* titanium platinum silicide TiPtSi (I-4m2, No. 119), neutral vacant platinum site, under -0.8% of biaxial strain in the (001) plane (on the ordered crystal's own axes), 24-atom cell, from the pure elements: DFT (LDA) (remark: doubtful: it includes the strain energy of another functional's geometry) E_form 4.10 eV
* magnesium cadmium zinc oxide MgCdZn4O6 (Cm, No. 8), neutral cadmium antisite on the zinc site (site 2 of 4), 36-atom cell, from the pure elements: DFT-r2SCAN (remark: doubtful: it includes the strain energy of another functional's geometry) E_form 0.77 eV
* barium zirconium tin oxide Ba2ZrSnO6 (Fm-3m, No. 225), neutral vacant barium site, 40-atom cell, from the pure elements: DFT-r2SCAN (remark: doubtful: it includes the strain energy of another functional's geometry) E_form 9.76 eV
* β-AgMgSb (P4/nmm, No. 129), neutral magnesium antisite on the silver site, 24-atom cell, from the pure elements: DFT-PBE (remark: doubtful) E_form -0.49 eV
* ordered BaZr0.5Hf0.5O3 (P4/mmm, No. 123), neutral barium self-interstitial, 30-atom cell, from the pure elements: MACE-MPA-0+D3(BJ) (machine-learned potential) E_form 9.56 eV
* TlGeI3 (Cmcm, No. 63), neutral germanium antisite on the iodine site (site 2 of 2), 30-atom cell, from the pure elements: DFT-PBE (remark: doubtful) E_form 2.81 eV
* delafossite AgInO2 (R-3m, No. 166), neutral silver antisite on the indium site, 28-atom cell, from the pure elements: PET-OMat-S (machine-learned potential) E_form 4.41 eV
* Na3SbO3 (I-43m, No. 217), neutral vacant antimony site, 28-atom cell, from the pure elements: DFT-PBEsol E_form 8.00 eV
* Mo3ReS8 (Pmm2), neutral S vacancy (site 3 of 4), 24-atom cell, from the pure elements: rev-vdW-DF2 E_form 3.33 eV
* In2Ga2AsSb3 (P1), neutral Ga vacancy (next to 4 Sb), 32-atom cell, from the pure elements: r²SCAN+D4 (remark: doubtful: it includes the strain energy of another functional's geometry) E_form 2.51 eV
* Y2Mn2O7 (Fd-3m), neutral Mn vacancy, 44-atom cell, from the pure elements: r²SCAN+rVV10 E_form 12.47 eV
* SnGe3Si8 (P3m1, No. 156), neutral vacant germanium site (site 2 of 3), 36-atom cell, from the pure elements: MACE-MPA-0 (machine-learned potential) E_form 2.72 eV